- rhombohedral Sr₂TeI₂ (R3̄m): r²SCAN+rVV10 minimum optical phonon frequency ω_min at the Γ point (imaginary modes negative) 45.85 cm-1
- orthorhombic Cs₃H₂F (Immm), external pressure of 1.5 GPa: HSE06 minimum optical phonon frequency ω_min at the Γ point (imaginary modes negative) 43.63 cm-1
- cubic ordered NiSn₁.₂₅Ge₀.₇₅ (P4̄3m), +1.6% [001] uniaxial strain: PBEsol minimum optical phonon frequency ω_min at the Γ point (imaginary modes negative) 55.75 cm-1
- ZnTe, +4.5% shear deformation between [001] and [110]: PBEsol+U minimum optical phonon frequency ω_min at the Γ point (imaginary modes negative) 177.9 cm-1
- monoclinic Mg₂Cd₂Hg₂TeS₅ (C2): HSE06 minimum optical phonon frequency ω_min at the Γ point (imaginary modes negative) 24.05 cm-1
- orthorhombic FrK₃I₄ (Cmmm): PBEsol minimum optical phonon frequency ω_min at the Γ point (imaginary modes negative) 23.09 cm-1, average ε∞ 2.967, long-wavelength index of refraction (isotropic average) 1.722
- rhombohedral InCuSe₂ (R3̄m), lattice parameters set to YCuSe₂ values: PBEsol minimum optical phonon frequency ω_min at the Γ point (imaginary modes negative) 63.54 cm-1
- YSc3Al2N6 (P2/m): r2SCAN minimum optical phonon frequency ω_min at the Γ point (imaginary modes negative) -85.78 cm-1
- monoclinic Rb₂TlInBr₄ (P2/m), lattice parameters set to K₂TlInBr₄ values: r2SCAN minimum optical phonon frequency ω_min at the Γ point (imaginary modes negative) 11.62 cm-1, average ε∞ 3.474, long-wavelength index of refraction (isotropic average) 1.864
- tetragonal Ga₂PN (P4/mmm): r2SCAN minimum optical phonon frequency ω_min at the Γ point (imaginary modes negative) -255.2 cm-1
- SnSiGe2 (P3m1), +4.5% uniaxial strain along [1-100], other dimensions held: PET-OMat-S (machine-learned potential) minimum optical phonon frequency ω_min at the Γ point (imaginary modes negative) 32.98 cm-1
- trigonal ordered W₀.₇₅Mo₀.₂₅N (P3m1): PBEsol minimum optical phonon frequency ω_min at the Γ point (imaginary modes negative) 47.85 cm-1